DFT results

Task: estimate the r2SCAN result for an In atom (bonded to 5 O; 3.31 Å from the defect) at interstitial H (charge -1; as a hydroxyl; nearest metals Zn at 2.4 Å, Zn at 2.6 Å, In at 2.8 Å, Zn at 3.2 Å and In at 3.3 Å) in a-InGaZnO$_{4}$ at a low density of 5.53 g/cm³ (remark: not checked against measurements; a learned potential made the glass; metals trap two of the electrons, and in HSE06 such forms are almost never as stable as charge +1; without the cell's charged background, about 0.2 eV higher per unit of positive charge; with the core hole its sign may differ).
Answer: initial-state In 1s binding-energy shift (relative to its element's mean in the defect-free film) -0.03 eV and initial-state In 1s binding-energy shift (relative to the same atom without the defect) 0.03 eV

Q: What does r2SCAN give for B on Si's site next to a vacancy of Si in diamond cubic Si (Fd-3m) (charge +1, C3v symmetry, local vibrational mode: the only one, 2-fold degenerate)?
A: The share of the mode's kinetic energy (on the defect's B) is 0.78, the share of the mode's kinetic energy (on a Si 2.04 Å from the defect's B, the highest in share of 3 such) is 0.07, the share of the mode's kinetic energy (on a Si 2.04 Å from the defect's B, the 2nd highest in share of 3 such) is 0.07 and the share of the mode's kinetic energy (on a Si 2.04 Å from the defect's B, the 3rd highest in share of 3 such) is 0.07.

Task: estimate the ωB97M-V//ωB97X-D3(BJ) result for MoBr(CO)⁻(g) → Mo(CO)⁻(g) + Br(g) (remark: not checked against measurements; a ground state's spin is unsure; spin-contaminated).
Answer: dissociation energy at 0 K 4.75 eV

Task: estimate the r2SCAN+rVV10 result for the reaction PH2C(CH3)3(g) → PHC(CH3)3* + H* (dissociative adsorption) at the two atoms of one dimer (bare As and bare As) on clean GaAs(001)-c(4×4)β (the dimer is the middle one of its block, 1.28 nm² cell).
Answer: zero-point correction to the activation barrier (from the adsorbed state) -0.10 eV, zero-point correction to the transition-state energy (relative to the separated reactants) -0.09 eV and zero-point correction to the adsorption energy before reaction 0.00 eV

Task: estimate the ωB97M-V//ωB97X-D3(BJ) result for the gas-phase dissociation Ru(CO)3(PMe3)⁺ → Ru(CO)3⁺ + PMe3 (remark: not checked against measurements; far from the other functionals).
Answer: dissociation energy at 0 K 2.96 eV

Q: What does RPBE//r2SCAN+rVV10 give for the reaction AlCl3 → AlCl2* + Cl* on bare copper(111) (surface cell area 0.88 nm²) (remark: not checked against measurements)?
A: The reaction energy (from the separated reactants to the adsorbed products) is 0.00 eV.

Q: What does r2SCAN give for the O-site N dopant in amorphous InGaZnO (In/Ga/Zn = 4/1/1) (in place of an O atom that had three In nearest neighbors at 2.04, 2.09 and 2.12 Å) (remark: a learned potential made the glass; not checked against measurements, and a related check on crystals missed; the RPA puts such levels lower in energy; one site in one model)?
A: The transition level below conduction band (+1/-1) is 0.18 eV.

Task: estimate the r2SCAN result for lanthanum-doped wurtzite Al$_{0.75}$Sc$_{0.25}$N (8.33% of cation sites) ((0001) film, 0% epitaxial strain, one Al$_{32}$Sc$_{12}$La$_{4}$N$_{48}$ SQS supercell, single-domain state) (remark: not checked against measurements).
Answer: elastic constant C11 270 GPa, elastic constant C12 138 GPa, elastic constant C13 116 GPa, elastic constant C33 233 GPa and elastic constant C44 83 GPa

Q: What does PBEsol on r2SCAN geometries give for interstitial Be in amorphous Ta$_{36}$Si$_{14}$N$_{50}$ (initially placed in the largest voids and relaxed, averaged over sites) (remark: the same calculation in r2SCAN missed its lab check; a learned potential made the glass; some hops end in hardly any well; the glass settled further at some sites; single hops understate the barrier to diffusion)?
A: The barrier of the easiest single hop is 0.75 eV and the solution energy at the easiest hop's saddle (against bulk Be) is 0.09 eV.

Q: What does optB88-vdW//r2SCAN+rVV10 give for MoOCl4 adsorbed on a full inhibitor layer of acetylacetone (enol) (bound by Hacac + OH* → C5H7O2* + H2O; 3.6 per nm²) on amorphous Al$_{2}$O$_{3}$ surface with an OH density of 7.2 nm⁻² (surface cell area 1.11 nm²) (remark: not checked against measurements; one patch of a glass that a learned potential made; the adsorbed precursor is ionized, so this holds only at about one per cell; the slab has a lower form)?
A: The molecular adsorption energy (negative if bound) is -1.06 eV.

Q: What does PBE0-D3(BJ) give for gaseous Fe(Me-amd)2 (Me-amd: N,N'-dimethylacetamidinato) (remark: a ground state's spin is unsure)?
A: The shortest Fe-N distance (centre to ligand) is 2.034 Å, the longest Fe-N distance (centre to ligand) is 2.037 Å, the intrinsic atomic orbital charge on the central Fe is 1.21 e and the Bader charge on the central Fe is 1.31 e.

Q: What does rev-vdW-DF2 give for a fully strained (unrelaxed in-plane) epitaxial V layer on Ni(111) (remark: the same calculation in r2SCAN+rVV10 missed its lab check on wetting; the program warned about an electronic state)?
A: The binding energy per atom of the first monolayer against free atoms (positive if bound) is 5.24 eV.